{"compound": "CdZn2SeTe2", "space_group": "I-4m2", "system": "(100) surface, 6.4 Å film", "method": "PBEsol+D3", "CBM depth below vacuum [eV]": 3.74}
{"compound": "Ga2BP3(010) surface", "space_group": "Cm", "system": "16.3-Å-thick slab", "method": "mBEEF", "CBM depth below vacuum [eV]": 5.00}
{"compound": "HfZr2TiS8", "space_group": "P2", "system": "2D sheet, 2-layer slab", "method": "r²SCAN+D3(BJ)", "CBM depth below vacuum [eV]": 5.53}
{"compound": "LiSnBr3(010) surface", "space_group": "P21/m", "system": "4.3-Å-thick slab", "method": "optB88-vdW", "CBM depth below vacuum [eV]": 3.22}
{"compound": "Sc2O2ClBr", "system": "2D sheet", "method": "BLYP", "remark": "doubtful", "CBM depth below vacuum [eV]": 4.00}
{"compound": "SrHOI(11-20) surface", "space_group": "P63mc", "system": "4.2-Å-thick slab", "method": "HSE06", "CBM depth below vacuum [eV]": 1.83}
{"compound": "Pb4CdS5", "space_group": "I4", "system": "(110) surface, 19.4 Å film", "method": "r2SCAN", "CBM depth below vacuum [eV]": 3.11}
{"compound": "Al5NP3As(010) surface", "space_group": "Imm2", "system": "7.5-Å-thick slab", "method": "PBEsol", "CBM depth below vacuum [eV]": 4.19}
{"compound": "Ge6SiC(010) surface", "space_group": "Cm", "system": "7.5-Å-thick slab", "method": "PBEsol", "CBM depth below vacuum [eV]": 4.61}
{"compound": "nickel metasilicate(001) surface", "space_group": "C2/c", "system": "7.3-Å-thick slab", "method": "HSE06", "remark": "doubtful: the cells may differ in a second way, such as a distortion that only some of them made, so their differences needn't come from the stated change", "CBM depth below vacuum [eV]": 3.85}
{"compound": "ordered Si0.5Ge0.25Sn0.25(010) surface", "space_group": "Fmm2", "system": "14.5 Å thick hydrogen-passivated film", "method": "optB86b-vdW", "CBM depth below vacuum [eV]": 4.01}
{"compound": "RbBrF2(11-20) surface", "space_group": "R-3m", "system": "4.6-Å-thick slab", "method": "HSE12s", "CBM depth below vacuum [eV]": 2.31}